Simulation summary

orthorhombic NaLi2Ba3Ag2Po2Te6 in Cmm2 by r2SCAN+rVV10 → E_f -1.13 eV atom⁻¹
rhombohedral MgPdO3 in R-3 by r2SCAN+rVV10 → E_f -1.55 eV atom⁻¹